Computed values

H2O (P42nm) / r²SCAN+D3(BJ) / relative total energy (I41/amd phase taken as zero): 4.46 meV per atom
gold bromide AuBr (P63mc) / MACE-MPA-0 (machine-learned potential) (remark: doubtful: it includes the strain energy of another functional's geometry) / relative total energy (I41/amd phase taken as zero): 234.0 meV per atom
MgSc2S4 thiospinel, Fd-3m symmetry before optimization / DFT-LDA / relative total energy (I41/amd phase taken as zero): 0.150 meV per atom
Sb (Im-3m) / DFT-LDA (remark: doubtful: it includes the strain energy of another functional's geometry) / relative total energy (I41/amd phase taken as zero): 89.21 meV per atom
copper chloride CuCl (P42/ncm) / optB86b-vdW (remark: doubtful: it includes the strain energy of another functional's geometry) / relative total energy (I41/amd phase taken as zero): -6.41 meV per atom